First-principles data

Q: What does r²SCAN give for hexagonal YScO3 (P63/mmc)?
A: The computed band gap is 3.73 eV.
In experiments on YScO3 (phase not stated), the band gap is 5.8 eV (film, co-sputtered on Ge).

Task: estimate the r²SCAN result for orthorhombic Nd2PdPb (Pnma).
Answer: density 8.72 g cm⁻³, energy above the convex hull of competing phases 49 meV/atom and electronic density of states at the Fermi level N(E_F) 0.61 per eV per atom